Simulation summary

In-doped layered hexagonal AlN (50% of cation sites, layers held flat), fully relaxed Al<sub>24</sub>In<sub>24</sub>N<sub>48</sub> supercell, one special quasi-random structure by LDA (remark: not checked against measurements) → a-axis lattice constant 3.478 Å, c 4.577 Å